Computed values

the gas-phase dissociation InHMeCl⁺ → InMeCl⁺ + H was studied in ωB97M-V//ωB97X-D3(BJ) (remark: not checked against measurements), where its energy of dissociation at 0 K equals 0.54 eV.
the breakup of the free negative ion SiBrI2⁻ into SiBrI⁻ and I fragments was studied in ωB97M-V//ωB97X-D3(BJ) (remark: not checked against measurements), where its energy of dissociation at 0 K equals 3.09 eV.